Compound; Symmetry; System; Functional; Remark; Result
clean (100)-oriented TiN surface; -; reaction SiMe3Cl → SiMe3* + Cl* (SiMe3Cl = chlorotrimethylsilane), in-plane cell area 1.16 nm², pressure of the gas 10 Pa; transition-state theory on rev-vdW-DF2//r²SCAN+rVV10; "this method missed its lab check on sticking probabilities; its electronic state is in doubt"; "Arrhenius activation energy for reaction from the adsorbed state (250 °C) 0.88 eV; log10(k/s⁻¹) from the adsorbed state at 250 °C 3.9; log10 of the reverse rate constant in s⁻¹ at 250 °C 3.0; log₁₀ of the forward reaction rate per surface site (s⁻¹) at 250 °C, back reaction ignored -3.4"
clean Cu(111); -; "C atom (in C6H16NSi; bonded to H, N and 2 C; one of 2 alike) of reacted SiH3(NiPr2) (split into C6H16NSi (on Cu) and H (on Cu)), coverage = 1.14/nm2"; RPBE ΔSCF on r²SCAN+rVV10 geometries; "its lab check passed, but had no case like this; other products may be lower; the hole is probably overscreened in this small cell; a charge-transfer final state, so the main line may lie higher"; E_B(C 1s) (E_F = 0, calibrated to one experimental line) 286.12 eV
thermal atomic layer deposition of NiSi on the Ni/Si-terminated NiSi(111) surface with sequential pulses of allyl(cyclopentadienyl)nickel and Si3H8; -; doses: 10 Pa for 2 s then 100 Pa for 10 s, with 5 s purges; a mean-field microkinetic model on optB88-vdW//rev-vdW-DF2 (worse than guessing on published processes); "this model missed its lab check; the model has no sink for the precursor's carbon, so any that stays limits growth; no growth of NiSi, with solid C favoured; that may be false, as this functional puts deposition too far uphill"; "net growth per cycle (GPC) of Ni at 400 °C 0.00 atoms/nm²; net growth per cycle (GPC) of Si at 400 °C 0.00 atoms/nm²"
YCo2Si2; I4/mmm; (110) top surface, current along [1-10], single crystal with fully diffuse surfaces; r²SCAN + a Boltzmann size-effect model; "not checked against measurements; its bulk resistivity comes from a calculation that missed its lab check"; "ρ(295 K) of a square wire, w = h = 5 nm 51.5 micro-ohm cm; ρ(295 K) of a square wire, w = h = 10 nm 34.0 micro-ohm cm; ρ(295 K) of a square wire, w = h = 20 nm 25.0 micro-ohm cm"